tetragonal ZnLiKSe2 (space group I-4m2, #119) was studied in r2SCAN, where its V/N equals 23.2 Å^3/atom.